Simulation summary

Formula & Space group & Case & Method & Result \\
\hline
VFe$_4$Ga$_3$ & I4/mmm & - & PBEsol+DMFT & largest screened d-shell local moment in the paramagnetic phase 0.441 μB; max. d-shell μ$_{inst}$ 1.754 μB \\
GeTiSe$_3$ & R$\bar{3}$ & - & PBEsol+DMFT & largest screened d-shell local moment in the paramagnetic phase 0.431 μB; max. d-shell μ$_{inst}$ 1.550 μB; quasi-particle mass in units of the bare band mass 1.465 \\
MnCo$_4$Ga$_5$ & P4/mmm & (110)-oriented surface, 5.9 Å film & PBEsol+DMFT & largest screened d-shell local moment in the paramagnetic phase 3.157 μB; max. d-shell μ$_{inst}$ 3.398 μB \\
FeNiZn2 & P4/mmm & (110) surface, 7.4 Å film & PBEsol+DMFT & largest screened d-shell local moment in the paramagnetic phase 2.298 μB; max. d-shell μ$_{inst}$ 2.531 μB \\
Co$_2$NiCu & R3m & - & PBEsol+DMFT & largest screened d-shell local moment in the paramagnetic phase 0.772 μB; max. d-shell μ$_{inst}$ 1.606 μB; quasi-particle mass in units of the bare band mass 2.131 \\
NiIn$_2$Te$_4$ & I$\bar{4}$ & Cu$_{Ni}$, 1 in 5 & PBEsol+DMFT & largest screened d-shell local moment in the paramagnetic phase 0.490 μB; max. d-shell μ$_{inst}$ 1.048 μB \\
tetragonal BaWO$_4$ & - & Cu$_{W}$, 1 in 4 & PBEsol+DMFT & largest screened d-shell local moment in the paramagnetic phase 0.159 μB; max. d-shell μ$_{inst}$ 0.849 μB \\
MnCr$_2$GeSe$_6$ & R3 & neutral Va$_{Cr}$ (site 1 of 2), 30-atom cell & PBEsol+DMFT & largest screened d-shell local moment in the paramagnetic phase 3.991 μB; max. d-shell μ$_{inst}$ 4.100 μB \\
MnPdGa$_2$ & P4/mmm & (110)-oriented surface, 7.9 Å film & PBEsol+DMFT & largest screened d-shell local moment in the paramagnetic phase 2.993 μB; max. d-shell μ$_{inst}$ 3.265 μB \\
NiCu$_2$Al & P4/mmm & - & PBEsol+DMFT & largest screened d-shell local moment in the paramagnetic phase 0.065 μB; max. d-shell μ$_{inst}$ 0.948 μB \\
FeGa$_3$ & P4$_2$/mnm & Na$_{Fe}$, 1 in 8 & PBEsol+DMFT & largest screened d-shell local moment in the paramagnetic phase 0.193 μB; max. d-shell μ$_{inst}$ 1.680 μB \\
Ni$_5$Ge & Cmmm & - & PBEsol+DMFT & largest screened d-shell local moment in the paramagnetic phase 0.178 μB; max. d-shell μ$_{inst}$ 1.021 μB; quasi-particle mass in units of the bare band mass 1.748 \\